At the DFT-PBEsol level, an In(Sb) (q = 0) center in zinc blende indium monoantimonide (Sb-rich environment, 32 atoms per supercell) shows an energy of formation of 1.59 eV.
According to PET-MAD-S 1.6+D3(BJ) (machine-learned potential), a Se(Sn) (q = 0) center in SnGeSSe3 [P3m1, No. 156] (24-site supercell, all Δμ = 0 relative to the elemental phases) has an energy of formation of 1.68 eV.
At the PET-OMat-S (machine-learned potential) level, a Mo(Te) (q = 0) center (site 3 of 3) in Mo2SeTe3 [P3m1, No. 156] (24-site supercell, all Δμ = 0 relative to the elemental phases) (remark: doubtful: it includes the strain energy of another functional's geometry) shows an energy of formation of 4.00 eV.
At the MACE-MPA-0+D3(BJ) (machine-learned potential) level, a H(i) (q = 0) center in CuAu-ordered Ga2PAs [P-4m2, No. 115] (biaxially strained by +1% in the (001) plane, supercell of 32 atoms, pure-element chemical potentials) shows an energy of formation of 0.90 eV.
According to DFT (LDA), a V(Zr) (q = 0) center in rock salt zirconium(III) nitride (N-rich environment, 54 atoms per supercell) (remark: doubtful: it includes the strain energy of another functional's geometry) has an energy of formation of -0.43 eV.
According to SevenNet-0 (machine-learned potential), a V(Al) (q = 0) center (site 3 of 3) in Al3GaO6 [Cm, No. 8] (30-site supercell, all Δμ = 0 relative to the elemental phases) has an energy of formation of 12.28 eV.
At the DFT-PBEsol level, a Ni(B) (q = 0) center in lanthanum nickel borocarbide [I4/mmm, No. 139] (30-site supercell, all Δμ = 0 relative to the elemental phases) shows an energy of formation of 1.93 eV.
According to DFT-PBEsol, a Ti(Si) (q = 0) center (next to 4 Si, 2 Ti and 2 Zr) in Ti3ZrSi8 [Amm2, No. 38] (36-site supercell, all Δμ = 0 relative to the elemental phases) has an energy of formation of 1.39 eV.
According to PET-OMAD-S (machine-learned potential), a V(Se) (q = 0) center in osmium diselenide [Pa-3, No. 205] (Os-rich environment, 24 atoms per supercell) has an energy of formation of 3.88 eV.
At the LAK level, a neutral Si-on-Ge antisite (site 3 of 4) in Ge4Si [C2/m] (30-atom cell, Si-rich) (remark: doubtful: it includes the strain energy of another functional's geometry) shows an energy of formation of 0.06 eV.
According to PET-OMAD-S (machine-learned potential), a Cd(Te) (q = 0) center (next to 4 Hg) in Hg2CdTe3 [P3m1, No. 156] (24-site supercell, all Δμ = 0 relative to the elemental phases) has an energy of formation of 1.53 eV.
According to DFT (LDA), a Cu(i) (q = 0) center in PdRbCsCl6 [F-43m, No. 216] (36-site supercell, all Δμ = 0 relative to the elemental phases) (remark: doubtful: it includes the strain energy of another functional's geometry) has an energy of formation of -0.20 eV.